1. Nb2CuAl3 (space group R-3m): hybrid DFT (HSE06) C44 123.2 GPa, polycrystalline Poisson's ratio ν (Hill average) 0.190, longitudinal wave velocity of the polycrystalline aggregate 7.357 km s⁻¹, isotropic aggregate V_S 4.550 km s⁻¹, Debye temperature from elastic constants 605.0 K
2. Mg2PbF6 (space group P-31m): PET-MAD-S 1.6 (machine-learned potential) C44 49.16 GPa, polycrystalline Poisson's ratio ν (Hill average) 0.281, longitudinal wave velocity of the polycrystalline aggregate 5.082 km s⁻¹, isotropic aggregate V_S 2.802 km s⁻¹, Debye temperature from elastic constants 385.7 K
3. CrFeCo4Al2 (space group R-3m): SevenNet-0 (machine-learned potential) C44 41.85 GPa, polycrystalline Poisson's ratio ν (Hill average) 0.375, longitudinal wave velocity of the polycrystalline aggregate 5.926 km s⁻¹, isotropic aggregate V_S 2.653 km s⁻¹, Debye temperature from elastic constants 393.6 K
4. In2GaN3 (space group P-4m2): PET-OMAD-S+D3(BJ) (machine-learned potential) C44 83.36 GPa, polycrystalline Poisson's ratio ν (Hill average) 0.323, calculated Vickers hardness (empirical relation) 9.159 GPa, longitudinal wave velocity of the polycrystalline aggregate 5.823 km s⁻¹, isotropic aggregate V_S 2.975 km s⁻¹, Debye temperature from elastic constants 413.8 K
5. LaNiO6I (space group P312): hybrid DFT (HSE06) C44 61.25 GPa, maximum local spin moment 1.742 Bohr magnetons, polycrystalline Poisson's ratio ν (Hill average) 0.319, longitudinal wave velocity of the polycrystalline aggregate 6.008 km s⁻¹, isotropic aggregate V_S 3.100 km s⁻¹, Debye temperature from elastic constants 435.0 K
6. Cr3NbTi2N6 (space group P3m1): PET-OMat-S (machine-learned potential) C44 151.3 GPa, polycrystalline Poisson's ratio ν (Hill average) 0.267, longitudinal wave velocity of the polycrystalline aggregate 8.007 km s⁻¹, isotropic aggregate V_S 4.518 km s⁻¹, Debye temperature from elastic constants 708.5 K
7. LuFeNO (space group P4/mmm): hybrid DFT (HSE06) C44 84.82 GPa, maximum local spin moment 3.558 Bohr magnetons, polycrystalline Poisson's ratio ν (Hill average) 0.255, longitudinal wave velocity of the polycrystalline aggregate 5.864 km s⁻¹, isotropic aggregate V_S 3.364 km s⁻¹, Debye temperature from elastic constants 484.6 K
8. V3GaC2 (space group P63/mmc): PET-OMat-S (machine-learned potential) C44 151.7 GPa, polycrystalline Poisson's ratio ν (Hill average) 0.209, longitudinal wave velocity of the polycrystalline aggregate 7.543 km s⁻¹, isotropic aggregate V_S 4.574 km s⁻¹, Debye temperature from elastic constants 675.2 K
9. MgMnPt2N (space group P4/mmm): MACE-MPA-0 (machine-learned potential) (remark: not the ground state) C44 46.14 GPa, polycrystalline Poisson's ratio ν (Hill average) 0.345, longitudinal wave velocity of the polycrystalline aggregate 4.226 km s⁻¹, isotropic aggregate V_S 2.057 km s⁻¹, Debye temperature from elastic constants 286.4 K
10. Hg3ZnSe2Te2 (space group R3m): PET-OMat-S (machine-learned potential) C44 12.91 GPa, polycrystalline Poisson's ratio ν (Hill average) 0.332, longitudinal wave velocity of the polycrystalline aggregate 2.884 km s⁻¹, isotropic aggregate V_S 1.447 km s⁻¹, Debye temperature from elastic constants 152.2 K
11. Ti5MoCu2 (space group I4/mmm): EAM (force field) C44 77.66 GPa, polycrystalline Poisson's ratio ν (Hill average) 0.331, longitudinal wave velocity of the polycrystalline aggregate 5.460 km s⁻¹, isotropic aggregate V_S 2.742 km s⁻¹, Debye temperature from elastic constants 362.8 K
12. Sc3CoGa3Ge2 (space group P-62m): PET-OMat-S (machine-learned potential) C44 75.80 GPa, polycrystalline Poisson's ratio ν (Hill average) 0.239, longitudinal wave velocity of the polycrystalline aggregate 5.407 km s⁻¹, isotropic aggregate V_S 3.164 km s⁻¹, Debye temperature from elastic constants 405.5 K
13. Sn7Ge4Si (space group P3m1): PET-OMat-S (machine-learned potential) C44 21.33 GPa, polycrystalline Poisson's ratio ν (Hill average) 0.261, calculated Vickers hardness (empirical relation) 3.589 GPa, longitudinal wave velocity of the polycrystalline aggregate 3.774 km s⁻¹, isotropic aggregate V_S 2.147 km s⁻¹, Debye temperature from elastic constants 226.5 K
14. Pd2Pb3 (space group P63/mmc): PET-OMAD-S (machine-learned potential) C44 25.54 GPa, polycrystalline Poisson's ratio ν (Hill average) 0.394, longitudinal wave velocity of the polycrystalline aggregate 2.864 km s⁻¹, isotropic aggregate V_S 1.199 km s⁻¹, Debye temperature from elastic constants 140.8 K
15. VWHf2C4 (space group R-3m): MACE-MPA-0 (machine-learned potential) C44 220.7 GPa, polycrystalline Poisson's ratio ν (Hill average) 0.257, longitudinal wave velocity of the polycrystalline aggregate 6.808 km s⁻¹, isotropic aggregate V_S 3.895 km s⁻¹, Debye temperature from elastic constants 579.8 K
16. W2CrMn (space group Fm-3m): DFT-PBEsol C44 121.4 GPa, polycrystalline Poisson's ratio ν (Hill average) 0.318, longitudinal wave velocity of the polycrystalline aggregate 5.678 km s⁻¹, isotropic aggregate V_S 2.932 km s⁻¹, Debye temperature from elastic constants 413.2 K
17. CaMgSn2Al (space group I-4m2): MACE-MPA-0 (machine-learned potential) C44 0.87 GPa, polycrystalline Poisson's ratio ν (Hill average) 0.438
18. Al4BSb5 (space group I-4m2): PET-OMAD-S (machine-learned potential) C44 39.24 GPa, polycrystalline Poisson's ratio ν (Hill average) 0.267, calculated Vickers hardness (empirical relation) 4.664 GPa, longitudinal wave velocity of the polycrystalline aggregate 4.630 km s⁻¹, isotropic aggregate V_S 2.610 km s⁻¹, Debye temperature from elastic constants 289.4 K
19. MoAg4 (space group I4/m): MACE-MPA-0 (machine-learned potential) C44 53.92 GPa, polycrystalline Poisson's ratio ν (Hill average) 0.340, longitudinal wave velocity of the polycrystalline aggregate 3.851 km s⁻¹, isotropic aggregate V_S 1.898 km s⁻¹, Debye temperature from elastic constants 244.6 K
20. VAu5Ag2 (space group I4/mmm): SevenNet-0 (machine-learned potential) C44 16.43 GPa, polycrystalline Poisson's ratio ν (Hill average) 0.448, longitudinal wave velocity of the polycrystalline aggregate 3.031 km s⁻¹, isotropic aggregate V_S 0.928 km s⁻¹, Debye temperature from elastic constants 121.0 K
21. Zr8CuNiGa2 (space group P422): MACE-MPA-0 (machine-learned potential) (remark: doubtful: the cell is unstable against strain in DFT) C44 39.15 GPa, polycrystalline Poisson's ratio ν (Hill average) 0.363, longitudinal wave velocity of the polycrystalline aggregate 4.524 km s⁻¹, isotropic aggregate V_S 2.096 km s⁻¹, Debye temperature from elastic constants 260.2 K
22. Hf2PtNiSi2 (space group R3m): PET-OMat-S (machine-learned potential) C44 79.77 GPa, polycrystalline Poisson's ratio ν (Hill average) 0.282, longitudinal wave velocity of the polycrystalline aggregate 4.995 km s⁻¹, isotropic aggregate V_S 2.753 km s⁻¹, Debye temperature from elastic constants 352.2 K
23. ScBiIn2O6 (space group P-6m2): SevenNet-l3i5 (machine-learned potential) C44 56.45 GPa, polycrystalline Poisson's ratio ν (Hill average) 0.356, longitudinal wave velocity of the polycrystalline aggregate 5.420 km s⁻¹, isotropic aggregate V_S 2.561 km s⁻¹, Debye temperature from elastic constants 351.9 K
24. NbPd (space group P4/mmm): MACE-MPA-0 (machine-learned potential) C44 95.68 GPa, polycrystalline Poisson's ratio ν (Hill average) 0.342, longitudinal wave velocity of the polycrystalline aggregate 5.254 km s⁻¹, isotropic aggregate V_S 2.575 km s⁻¹, Debye temperature from elastic constants 339.1 K
25. Sm2Ir3PdSi4 (space group P-4m2): SevenNet-0 (machine-learned potential) C44 27.91 GPa, polycrystalline Poisson's ratio ν (Hill average) 0.416, longitudinal wave velocity of the polycrystalline aggregate 4.346 km s⁻¹, isotropic aggregate V_S 1.650 km s⁻¹, Debye temperature from elastic constants 215.0 K
26. BeCd5S4Te2 (space group P3m1): DFT-PBEsol C44 13.96 GPa, polycrystalline Poisson's ratio ν (Hill average) 0.360, longitudinal wave velocity of the polycrystalline aggregate 3.924 km s⁻¹, isotropic aggregate V_S 1.833 km s⁻¹, Debye temperature from elastic constants 208.0 K
27. Cr4Fe (space group I4/m): MACE-MPA-0 (machine-learned potential) C44 103.1 GPa, polycrystalline Poisson's ratio ν (Hill average) 0.255, longitudinal wave velocity of the polycrystalline aggregate 6.690 km s⁻¹, isotropic aggregate V_S 3.837 km s⁻¹, Debye temperature from elastic constants 559.0 K
28. Zr5WZn2 (space group I4/mmm), on the lattice of Ti5WZn2: PET-OMAD-S (machine-learned potential) C44 79.27 GPa, polycrystalline Poisson's ratio ν (Hill average) 0.419, longitudinal wave velocity of the polycrystalline aggregate 5.217 km s⁻¹, isotropic aggregate V_S 1.944 km s⁻¹, Debye temperature from elastic constants 263.5 K
29. Na3N (space group Pm-3m): DFT (LDA) C44 7.40 GPa, polycrystalline Poisson's ratio ν (Hill average) 0.280, longitudinal wave velocity of the polycrystalline aggregate 5.625 km s⁻¹, isotropic aggregate V_S 3.112 km s⁻¹, Debye temperature from elastic constants 354.9 K
30. BeCaO2 (space group I-42d): PET-OMat-S (machine-learned potential) C44 76.71 GPa, polycrystalline Poisson's ratio ν (Hill average) 0.349, longitudinal wave velocity of the polycrystalline aggregate 7.254 km s⁻¹, isotropic aggregate V_S 3.495 km s⁻¹, Debye temperature from elastic constants 535.2 K
31. RuNi2Al3 (space group P4/mmm): SevenNet-l3i5 (machine-learned potential) C44 53.12 GPa, polycrystalline Poisson's ratio ν (Hill average) 0.356, longitudinal wave velocity of the polycrystalline aggregate 5.753 km s⁻¹, isotropic aggregate V_S 2.721 km s⁻¹, Debye temperature from elastic constants 391.0 K
32. RbUF6 (space group R-3): SevenNet-0 (machine-learned potential) C44 3.62 GPa, polycrystalline Poisson's ratio ν (Hill average) 0.292, longitudinal wave velocity of the polycrystalline aggregate 2.082 km s⁻¹, isotropic aggregate V_S 1.129 km s⁻¹, Debye temperature from elastic constants 139.9 K